Simulation summary

crystal, space group, system, theory, substitution energy [eV]
orthorhombic ordered Ge0.5Si0.5O2, "C2221, orthorhombic", "P-on-O substitution (site 1 of 2), sublattice concentration 1/16", SevenNet-l3i5 (machine-learned potential), 4.91